Tm (Fm-3m)
functional: DFT-r2SCAN
electrons per atom (filled shells, Tm 5d): 2.1
band centre from the Fermi level (filled shells, Tm 5d): -1.01 eV

Sn2ZnBeAs4 (I-42m, #121)
functional: DFT-r2SCAN
electrons per atom (filled shells, Zn 3d): 10
band centre from the valence band top (filled shells, Zn 3d): -6.93 eV
electrons per atom (filled shells, Sn 5s): 1.3
band centre from the valence band top (filled shells, Sn 5s): -7.91 eV
electrons per atom (filled shells, Sn 5p): 2.2
electrons per atom (filled shells, As 4s): 1.6